Simulation summary

## Cu2InAlTe4 (I-42m)
LDA results
mh* (harmonic average over directions): 0.126 m0

## Ta5Pt(100) slab (C2/m), 9.6 Å film
PBEsol results
specific surface energy: 3.62 J/m2

## NiAgCu2(11-20) slab (R3m), 5.3 Å film
r²SCAN results
mean distance to the closest neighbouring atom: 2.441 Å
film thickness t from the outermost nuclear positions: 4.386 Å
shortest interatomic distance d_min: 2.332 Å

## RhCo4 (P-6m2), substitutional ruthenium impurity at the rhodium site, 25% Ru
r2SCAN+rVV10 results
DOS within ~0.4 eV of EF: 0.873 states/eV per atom
spin polarization ratio near the Fermi energy: -51.85 %
total spin magnetic moment of the cell: 31.09 μ_B
highest spin magnetic moment among all atomic sites: 2.098 μ_B

## niobium diselenide (P6_3/mmc), substitutional zinc impurity at the niobium site (site 1 of 2), 1 in 12
MACE-MPA-0 (machine-learned potential) results
remark: doubtful: it includes the strain energy of another functional's geometry
ΔE_sub: 2.27 eV

## BeCdSe2(100) slab (Pna2_1), 13.5 Å film
HSE12s results
E_vac − E_CBM: 3.51 eV

## RbMgCrBr6 (P312)
HSE06 results
ΔHf: -1.51 eV per atom

## monoclinic Nb6C5 (C2/m), Bi substituting for Nb (site 2 of 2), 1 in 18
PBEsol results
ΔE_sub: 6.82 eV

## YFBr2, neutral yttrium vacancy in a sheet, 36-atom cell, from the pure elements
AM05 results
remark: doubtful: it includes the strain energy of another functional's geometry
energy of formation: 11.78 eV

## FePdNi2B2 (Fmm2)
r²SCAN results
DOS within ~0.4 eV of EF: 0.645 states/eV per atom
spin polarization ratio near the Fermi energy: -35.33 %
highest spin magnetic moment among all atomic sites: 2.747 μ_B

## Ag3ZnIn8 (Pm-3m)
r²SCAN results
ΔHf: -0.05 eV per atom

## lanthanum diselenide (C2/m), substitutional arsenic impurity at the selenium site (next to 4 La and 1 Se), 1 in 16
PBEsol+D3(BJ) results
remark: doubtful: it includes the strain energy of another functional's geometry
ΔE_sub: 1.84 eV